First-principles data

the reaction Ni(CH2CHCH2)(Cp)* → Ni(CH2CHCH2)* + (Cp)* on Ni/Si-terminated NiSi(111) precovered with 2.6 H per nm² (1.16 nm² surface supercell) was studied in harmonic transition-state theory on rev-vdW-DF2 (remark: this method missed its lab check on clean surfaces' barriers; the layer rearranges into a higher form than its reference, and a lower one may exist; the barrier may be too high, as the path starts above the reactants' lowest state; DFT didn't follow the whole path; may be too fast, as any rise to the separated fragments isn't counted), where its log10 of the forward rate constant in s⁻¹ at 200 °C equals 7.2, its log10 of the forward rate constant in s⁻¹ at 300 °C equals 8.2 and its log10 of the forward rate constant in s⁻¹ at 400 °C equals 9.0.
the aqueous conversion of [Zr(C2H3O3)(OH)(H2O)5]²⁺ (dodecahedral, singlet, ligand bound by 1 alcohol OH and 1 carboxyl O, protonated at coordinated alcohol O) to [Zr(C2H3O3)(OH)(H2O)4]²⁺ (pentagonal bipyramidal, singlet, ligand bound by 1 alcohol OH and 1 carboxyl O, protonated at coordinated alcohol O) (balanced by liquid water; ligand, in any protonation state: glycolate) was studied in PBE0-D3(BJ)/SMD//B3LYP-D4 with no outer waters (remark: not checked against measurements), where its standard ΔG at 25 °C equals -12.8 kJ mol⁻¹.